CrB-type NbB in Cmcm | HISS+SOC | DOS within ~0.4 eV of EF: 0.188 states/eV per atom
CoNb2Ni3 in P6_3/mmc | DFT-PBEsol | DOS within ~0.4 eV of EF: 1.396 states/eV per atom | spin polarisation near the Fermi level: -1.28 % | maximum local spin moment: 0.608 Bohr magnetons
Ag5In3 in P3m1, platinum-on-silver substitution (site 3 of 5), substituted fraction x = 1/20 | DFT-PBEsol | DOS within ~0.4 eV of EF: 0.338 states/eV per atom
Al2Ir2MnNiTi2 in P-4m2, platinum-on-nickel substitution, substituted fraction x = 1/4 | vdW-DF-cx | DOS within ~0.4 eV of EF: 0.434 states/eV per atom
Fe5La3O12 garnet | DFT-PBEsol | DOS within ~0.4 eV of EF: 0.428 states/eV per atom | spin polarisation near the Fermi level: -90.53 % | maximum local spin moment: 3.351 Bohr magnetons
GeHfPd in P6_3mc, arsenic-on-germanium substitution, substituted fraction x = 1/12 | GAM (remark: doubtful: it relaxed to a cell whose proportions differ from the given one's by over 8%) | DOS within ~0.4 eV of EF: 0.586 states/eV per atom
YZr3Al8 in R3m, neutral Al vacancy (site 4 of 4), 36-atom cell | SG4 | DOS within ~0.4 eV of EF: 0.530 states/eV per atom
CuGe2Ni5 in Pbam, silicon-on-germanium substitution, substituted fraction x = 1/8 | r2SCAN+SOC | DOS within ~0.4 eV of EF: 0.489 states/eV per atom
MgMnPt2 in P4/mmm, iron-on-manganese substitution, substituted fraction x = 1/8 | DFT-r2SCAN (remark: not the ground state) | DOS within ~0.4 eV of EF: 0.261 states/eV per atom | spin polarisation near the Fermi level: -28.32 % | total spin moment per cell: 36.03 Bohr magnetons | maximum local spin moment: 4.099 Bohr magnetons
Mo3NbS3Se5 in Cm | r2SCAN+D3(BJ) | DOS within ~0.4 eV of EF: 0.314 states/eV per atom
HfSi2Ta2 in P4/mbm, neutral tantalum vacancy, simulation box of 30 atoms | DFT-HSE06 | DOS within ~0.4 eV of EF: 0.247 states/eV per atom
SiSn in P2/m, neutral silicon-on-tin antisite (next to 4 Sn), simulation box of 24 atoms | DFT-PBEsol | DOS within ~0.4 eV of EF: 0.142 states/eV per atom
Cu4Nb4Si4Ta in I4/m, silver-on-copper substitution, substituted fraction x = 1/8 | DFT-HSE06 | DOS within ~0.4 eV of EF: 0.244 states/eV per atom
Al2C2Nb3W in P3m1, neutral interstitial nitrogen atom, simulation box of 32 atoms | DFT (LDA) | DOS within ~0.4 eV of EF: 0.388 states/eV per atom
Y6Bi2Sb3Te in C2/m, neutral Sb interstitial, 36-atom cell | optPBE-vdW | DOS within ~0.4 eV of EF: 0.262 states/eV per atom
D022 VAl3 in I4/mmm | DFT-PBEsol | DOS within ~0.4 eV of EF: 0.297 states/eV per atom
AuAg14Zn in Amm2, neutral Ag vacancy (site 3 of 7), 32-atom cell | DFT-PBEsol | DOS within ~0.4 eV of EF: 0.245 states/eV per atom
CHfN3Ti3 in Pm-3m | DFT-r2SCAN | DOS within ~0.4 eV of EF: 0.373 states/eV per atom
Al3PtRu2 in Cmmm | DFT-HSE06 | DOS within ~0.4 eV of EF: 0.181 states/eV per atom
Hf3Zr3C4N2 in P-3m1, neutral Hf vacancy (next to 6 C), 36-atom cell | HSEsol | DOS within ~0.4 eV of EF: 0.100 states/eV per atom
CaGa2Mg5 in Immm, germanium-on-gallium substitution, substituted fraction x = 1/6 | AM05 | DOS within ~0.4 eV of EF: 0.384 states/eV per atom
MgY4AuZn2 in R-3m, neutral Mg vacancy, 32-atom cell | DFT-HSE06 | DOS within ~0.4 eV of EF: 0.621 states/eV per atom
Au4CaCd2 in I4/mmm, palladium-on-gold substitution, substituted fraction x = 1/16 | DFT-PBEsol | DOS within ~0.4 eV of EF: 0.304 states/eV per atom
TiV5W2 in I4/mmm, Hf substituting for Ti, 1 in 4 | DFT-r2SCAN | DOS within ~0.4 eV of EF: 1.350 states/eV per atom
As3Ti4 in I-43d | rSCAN | DOS within ~0.4 eV of EF: 0.770 states/eV per atom
Co3NiSi2 in Pmn2_1 | HISS (remark: doubtful: the cells may be in different spin or electronic states, so their differences needn't come from the stated change) | DOS within ~0.4 eV of EF: 0.237 states/eV per atom | spin polarisation near the Fermi level: -6.24 % | maximum local spin moment: 1.560 Bohr magnetons
AlNiRuTi in Pmmm, gold-on-ruthenium substitution, substituted fraction x = 1/8 | vdW-DF2 | DOS within ~0.4 eV of EF: 0.737 states/eV per atom
Ag5Sn in R32, Pb substituting for Ag (next to 10 Ag and 2 Sn), 1 in 20 | DFT-PBEsol | DOS within ~0.4 eV of EF: 0.276 states/eV per atom
BCuSe2 in C2/m | DFT-r2SCAN | DOS within ~0.4 eV of EF: 0.199 states/eV per atom
Co5Pt7 in Cm | r2SCAN+rVV10 | DOS within ~0.4 eV of EF: 0.756 states/eV per atom | spin polarisation near the Fermi level: -44.22 % | maximum local spin moment: 2.245 Bohr magnetons
CuLaPdZn in R3m, indium-on-zinc substitution, substituted fraction x = 1/8 | DFT-PBEsol | DOS within ~0.4 eV of EF: 0.598 states/eV per atom
Au4GeSb3 in Pm-3m | LAK | DOS within ~0.4 eV of EF: 0.421 states/eV per atom